DFT results

Compound; Symmetry; Case; Method; Remark; Result
reaction [Ti(H3SiO4)(OH)3(H2O)2] ⇌ [TiO(H3SiO4)(OH)2]⁻ + 2 H2O + H⁺ in aqueous solution; -; ligand, in any protonation state: silicate; r²SCAN-D4/SMD//B3LYP-D4 with 12 explicit outer waters; "the same calculation in ωB97M-V/SMD missed its lab check; the method's mean absolute error on like measurements is 2.6 log units"; pKa value at 25 °C 4.0
gas-phase ion-pair formation e⁻ + Ta(NtBu)Br → TaBr⁻ + NtBu⁺ (rearranged) + e⁻; -; -; r²SCAN-D4//ωB97X-D3(BJ); "not checked against measurements; a ground state's spin is unsure"; thermodynamic threshold (T = 0 K) 10.67 eV
the gas-phase silylation Ti(N(CH3)2)3Cp + SiH4 → Ti(N(CH3)2)2(SiH3)Cp + HN(CH3)2; -; -; PW6B95-D3(BJ)//ωB97X-D3(BJ); not checked against measurements; 298 K activation enthalpy for the singlet channel measured from the separated-reactant asymptote 114.7 kJ mol⁻¹
the aqueous cleavage of the Si-O bond of SiF3-OSiH3 (a cluster model of SiO2) by water (helped by HF); -; 3 further explicit waters, etchant at 1 mol/L, associative path; ωB97M-V/SMD//B3LYP-D4; this method missed its lab check; "ΔG(isolated reactants → Si–O cleavage TS4) at 25 °C 43.6 kJ mol⁻¹; product-complex free energy at 25 °C, referenced to the free reactants 26.8 kJ mol⁻¹"
clean (110) surface of tungsten; -; "reaction Hf(NEtMe)4 → C12H31HfN4* + H* (by C-H scission; Hf(NEtMe)4 = tetrakis(ethylmethylamido)hafnium) at a full inhibitor layer of butylphosphonic acid (bound by BuPO3H2 → PC4H10O3* + ½ H2; 5.4 per nm²), less one molecule per cell,, 1.48 nm² cell, gas at 10 Pa"; transition-state theory on rev-vdW-DF2//r²SCAN+rVV10; "not checked against measurements; a higher saddle may lie on the way; an unconfirmed saddle; assumes that the H is carried off; the reference layer relaxed to a lower form; with estimated vibrations"; "log10(net TOF / s⁻¹) at 150 °C, without competing reactions -33.4; log10(net TOF / s⁻¹) at 250 °C, without competing reactions -28.4; log10(net TOF / s⁻¹) at 350 °C, without competing reactions -25.0"
β-Ga2O3; C2/m; Mo on Ga's site, charge +3, on the Ga site with 4 O at 1.84 to 1.87 Å; r²SCAN; -; "mean Bader charge on the 3 O atoms in the lower-valued of 2 groups at 1.8 Å from the defect centre -1.07 e; Bader charge of one O atom 1.8 Å from the defect center (higher value of the 2 types at that distance) -1.01 e; Q_O (Bader, single atom at r = 2.9 Å from the defect centre) -1.29 e; Ga Bader charge (mean of 2 atoms, 3.2 Å from defect centre) 1.92 e; O Bader charge (mean of 2 atoms, 3.3 Å from defect centre) -1.30 e; O Bader charge (mean of 4 atoms, 3.4 Å from defect centre) -1.29 e"
complex formation step C2H3N + [Ru(H2O)6]³⁺ ⇌ [Ru(C2H3N)(H2O)5]³⁺ + H2O in aqueous medium; -; ligand, in any protonation state: acetonitrile; LC-ωPBE-D3(BJ)/SMD//B3LYP-D4 with no outer waters; "the same calculation in ωB97M-V/SMD missed its lab check; the method's mean absolute error on like measurements is 8.8 log units"; binding constant expressed as log10 K at 25 °C 5.8
the reaction cyclo[CCCH2CHCHCCHCH]* → cyclo[CCCH2CHCCCHCH]* + H* on Al/Ir-terminated IrAl(110); -; -; harmonic transition-state theory on rev-vdW-DF2; this method missed its lab check on barriers; "log10 of the forward rate constant in s⁻¹ at 200 °C 3.1; log10 of the forward rate constant in s⁻¹ at 300 °C 5.0; log10 of the forward rate constant in s⁻¹ at 400 °C 6.3; common logarithm of the rate constant of the back reaction in s⁻¹ per site, at 300 °C and unit coverages 1.0"
initially bare Si(100), with buckled dimers (p(2×2)), after adsorbing 3.4 Cl per nm²; -; reaction Cl(g) → Cl(surface), 1.18 nm² cell; HSE06//r²SCAN+rVV10; r2SCAN+rVV10 missed its lab check on metals; integral reaction energy at this coverage, averaged from zero coverage -3.97 eV
amorphous WO3 with 4.1 OH per nm² (a model of tungsten's native oxide); -; "reaction Ru(C6H6)(chd) → C12H13Ru* + H* (by C-H scission; Ru(C6H6)(chd) = (benzene)(1,3-cyclohexadiene)ruthenium), 1.46 nm² cell"; r²SCAN+rVV10; "not checked against measurements; one patch of a glass that a learned potential made"; energy of the adsorbed products relative to the separated reactants -0.07 eV
[Co(CN)(H2O)5]+ in water; -; "octahedral, quartet, ligand bound by 1 C; ligand, in any protonation state: cyanide"; ωB97M-V/SMD//B3LYP-D4 with 12 explicit outer waters; -; net IAO charge on the outer-sphere waters 0.38 e
pristine molybdenum (110) substrate; -; C atom (bonded to 3 H and O) of intact adsorbed MeOH, coverage 0.89 per nm²; PBEsol ΔSCF on r²SCAN+rVV10 geometries; at best metastable, as a reacted form is lower; C 1s core-level binding energy (CLBE, Fermi-level reference, aligned to one measured peak) 286.45 eV
the aqueous cleavage of the Si-O bond of Si(OH)3-OSiH3 (a cluster model of SiO2) by acid hydrolysis with H3O⁺; -; no further explicit waters, etchant at 1 mol/L, associative path; LC-ωPBE-D3(BJ)/SMD//B3LYP-D4; "this method missed its lab check; with so few waters the separated reactants lie too high, so the etchant seems too reactive"; "relative Gibbs energy of the pre-reactive complex (25 °C, separated reactants as zero) -0.5 kJ mol⁻¹; activation free energy from the separated reactants to the first transition state (Si–O bond formation) at 25 °C 77.9 kJ mol⁻¹; free energy of the adduct intermediate relative to the isolated reactants at 25 °C 49.8 kJ mol⁻¹; Gibbs free energy of TS2 (Si–O bond cleavage) relative to the separated reactants at 25 °C 63.7 kJ mol⁻¹; product-complex free energy at 25 °C, referenced to the free reactants 28.5 kJ mol⁻¹"
a-Si3N4 with an areal density of 4.3 per nm² for NH2 and 4.3 per nm² for NH; -; "reaction Mo(CO)6 → Mo(CO)5* + CO at a full inhibitor layer of trichloro(propyl)silane (bound by Si(nPr)Cl3 + H* → SiC3H7Cl2* + HCl; 2.6 per nm²), less one molecule per cell,, 1.16 nm² cell"; ωB97M-V//r²SCAN+rVV10; "not checked against measurements; its edge-sharing tetrahedra may be unusually reactive; one patch of a glass that a learned potential made; the slab has a lower form"; "energy of the transition state with respect to the separated reactants 1.16 eV; activation energy Ea referenced to the adsorbed state 1.73 eV; transition-state energy difference between the inhibited and uninhibited surfaces (inhibited − uninhibited, each at its best site) 0.59 eV; energy of the adsorbed products relative to the separated reactants 0.54 eV; reaction energy between isolated reactants and isolated products 0.67 eV"
amorphous In-Ga-Zn oxide (In:Ga:Zn = 3:1:1); -; "In atom (neighbours O at 2.11, 2.11, 2.18, 2.21 and 2.31 Å; nearest metal Zn at 3.07 Å; 1.97 Å from the defect) with the most spin in its sphere at an O vacancy (charge +1; the missing O was bonded to 3 In; nearest metals In at 2.0 Å, In at 2.1 Å, In at 2.3 Å, In at 3.3 Å and Ga at 3.6 Å)"; r²SCAN; "a learned potential made the glass; it may ionize in a larger cell; this form is never the stable one in HSE06"; "integrated s spin density within the atom's PAW sphere 0.040 electrons; atomic p spin population (PAW sphere) 0.027 electrons; d component of the site-projected spin magnetisation (PAW sphere) 0.010 electrons"
the gas-phase dissociative electron attachment e⁻ + SF4Br → SF4⁻ + Br; -; -; r²SCAN-D4//ωB97X-D3(BJ); "not checked against measurements; a species has a lower, rearranged form; the neutral has a lower form"; thermodynamic threshold (T = 0 K) -2.14 eV